| compound | symmetry | case | theory | remark | result |
|---|---|---|---|---|---|
| gamma-TiCu | P4/nmm | +2.4% biaxial strain in the (100) plane, other dimensions held | PET-OMAD-S (machine-learned potential) | - | energy relative to the unstrained cell 13.54 meV/atom; mean in-plane stress, positive in tension 6.178 GPa |
| stannite Cu₂HgSnS₄ | - | uniaxial strain ε = +1% along [110] | r2SCAN+SOC | - | energy relative to the unstrained cell 0.492 meV/atom; uniaxial stress, positive in tension 0.742 GPa |
| Ta₃Nb₃As₃Sb₂P | C2 | under biaxial strain of -2.25% in the (001) plane, other dimensions fixed | PET-MAD-S 1.6+D3(BJ) (machine-learned potential) | - | energy relative to the unstrained cell 25.13 meV/atom; mean in-plane stress, positive in tension -10.39 GPa |
| BaCa₂SeO₆ | R3̄ | (0001) biaxial strain, ε = -2% | DFT (PBEsol) | - | energy relative to the unstrained cell 9.260 meV/atom; mean in-plane stress, positive in tension -5.096 GPa |
| orthorhombic germanium monosulfide | - | +1.6% uniaxial deformation along [001], cell otherwise fixed | DFT-LDA | doubtful: it relaxed to a cell whose proportions differ from the given one's by over 8% | energy relative to the unstrained cell 0.766 meV/atom; uniaxial stress, positive in tension 0.823 GPa |
| α-germanium selenide | Pnma | uniaxial strain ε = -1% along [010] | rVV10 | - | energy relative to the unstrained cell 0.342 meV/atom; uniaxial stress, positive in tension -0.433 GPa |
| Mg₃Nb₂O₈ | C2/m | uniaxial strain ε = -1.5% along [001] | DFT (PBEsol) | - | energy relative to the unstrained cell 1.166 meV/atom; uniaxial stress, positive in tension -2.115 GPa |
| dolomite-type SrMgC₂O₆ | - | (0001) biaxial strain, ε = -2% | DFT (PBEsol) | - | energy relative to the unstrained cell 5.342 meV/atom; mean in-plane stress, positive in tension -3.748 GPa |
| Ti₂Ni | I4/mmm | (001) biaxial strain, ε = +2.4% | PET-OMAD-S (machine-learned potential) | - | energy relative to the unstrained cell 8.638 meV/atom; mean in-plane stress, positive in tension 4.340 GPa |
| PbGe8Si3 | P3m1 | +0.75% shear strain between [1-100] and [11-20] | LAK | - | energy relative to the unstrained cell 0.226 meV/atom; shear stress 0.392 GPa |
| chalcopyrite copper gallium telluride | I4̄2d | uniaxial strain ε = +1.5% along [110] | MACE-MPA-0+D3(BJ) (machine-learned potential) | - | energy relative to the unstrained cell 1.215 meV/atom; uniaxial stress, positive in tension 0.952 GPa |
| ordered Cd₀.₂₅Zn₀.₇₅Se₀.₂₅Te₀.₇₅ | Amm2 | (010) biaxial strain, ε = -0.5% | PET-OMAD-S (machine-learned potential) | - | energy relative to the unstrained cell 0.412 meV/atom; mean in-plane stress, positive in tension -0.455 GPa |
| pyrophyllite dehydroxylate (Al₂Si₄O₁₁) | - | (001) biaxial strain, ε = +2.25% | r2SCAN+D3(BJ) | - | energy relative to the unstrained cell 12.87 meV/atom; mean in-plane stress, positive in tension 7.397 GPa |
| RuIn₃ | P4₂/mnm | uniaxial strain ε = +0.8% along [110] | r2SCAN meta-GGA | - | energy relative to the unstrained cell 0.606 meV/atom; uniaxial stress, positive in tension 1.071 GPa |
| KNa₂BiBr₆ | R3 | under biaxial strain of +1.6% in the (0001) plane, other dimensions fixed | r2SCAN meta-GGA | - | energy relative to the unstrained cell 1.967 meV/atom; mean in-plane stress, positive in tension 0.559 GPa |
| SrHfV₂O₈ | C2/m | uniaxial strain ε = +1.5% along [001] | vdW-DF2 | - | energy relative to the unstrained cell 0.781 meV/atom; uniaxial stress, positive in tension 1.149 GPa |
| Heusler LuPd₂Sn | - | +0.75% shear deformation between [001] and [110] | MACE-MPA-0 (machine-learned potential) | - | energy relative to the unstrained cell 0.162 meV/atom; shear stress 0.366 GPa |
| HfSeH₂ | R3̄m | under biaxial strain of -3% in the (0001) plane, other dimensions fixed | MACE-MPA-0+D3(BJ) (machine-learned potential) | - | energy relative to the unstrained cell 21.19 meV/atom; mean in-plane stress, positive in tension -9.732 GPa |
| CaAl2C2 | P-3m1 | -3.6% biaxial strain in the (0001) plane, other dimensions held | r2SCAN meta-GGA | - | energy relative to the unstrained cell 43.83 meV/atom; mean in-plane stress, positive in tension -16.22 GPa |
| Cd4HgSeTe4 | I-4 | +2.4% uniaxial strain along [110] | r2SCAN meta-GGA | - | energy relative to the unstrained cell 1.968 meV/atom; uniaxial stress, positive in tension 0.790 GPa |
| SrCaY2Au4Zn4 | C2/m | +2.4% biaxial strain in the (001) plane | r2SCAN meta-GGA | - | energy relative to the unstrained cell 7.854 meV/atom; mean in-plane stress, positive in tension 2.297 GPa |
| YRu₂GeSi | I4mm | (001) biaxial strain, ε = +1% | PET-OMat-S (machine-learned potential) | - | energy relative to the unstrained cell 2.518 meV/atom; mean in-plane stress, positive in tension 2.385 GPa |
| orthorhombic magnesium silicon nitride | Pna2₁ | (100) biaxial strain, ε = +0.75% | PET-OMAD-S (machine-learned potential) | - | energy relative to the unstrained cell 1.273 meV/atom; mean in-plane stress, positive in tension 2.514 GPa |
| 2H delafossite copper aluminum oxide | - | (112̄0) biaxial strain, ε = -1% | rigid-ion Morse (force field) | - | energy relative to the unstrained cell 3.469 meV/atom; mean in-plane stress, positive in tension -5.799 GPa |
| γ-TeO2 | P212121 | -1.2% uniaxial strain along [100] | r2SCAN+rVV10 | - | energy relative to the unstrained cell 0.440 meV/atom; uniaxial stress, positive in tension -0.780 GPa |
| CaZnGa₂Al | I4̄m2 | (001) biaxial strain, ε = +1.5% | PET-OMAD-S (machine-learned potential) | - | energy relative to the unstrained cell 2.933 meV/atom; mean in-plane stress, positive in tension 1.613 GPa |
| NaAuBaTeSe | P2 | uniaxial strain ε = -2.4% along [010] | MACE-MPA-0 (machine-learned potential) | - | energy relative to the unstrained cell 1.210 meV/atom; uniaxial stress, positive in tension -0.483 GPa |
| zinc titanium nitride (ZnTiN₂) | I4̄2d | (001) biaxial strain, ε = +4.5% | DFT (PBEsol) | - | energy relative to the unstrained cell 21.29 meV/atom; mean in-plane stress, positive in tension 6.379 GPa |
| ordered Cs₀.₂₅Rb₀.₂₅K₀.₅CdAs | C2/m | uniaxial strain ε = +2.4% along [001] | BEEF-vdW | - | energy relative to the unstrained cell 2.422 meV/atom; uniaxial stress, positive in tension 1.119 GPa |
| TiSiC₂ | R3m | (0001) biaxial strain, ε = +2% | DFT (PBEsol) | - | energy relative to the unstrained cell 11.24 meV/atom; mean in-plane stress, positive in tension 7.533 GPa |
| SrPt₂Hg₃ | P6/mmm | +1.12% shear deformation between [0001] and [112̄0] | MACE-MPA-0 (machine-learned potential) | - | energy relative to the unstrained cell 0.274 meV/atom; shear stress 0.334 GPa |
| LiSr₂AgO₄ | P4/mmm | uniaxial strain ε = -1.5% along [001] | r2SCAN+rVV10 | - | energy relative to the unstrained cell 1.609 meV/atom; uniaxial stress, positive in tension -2.531 GPa |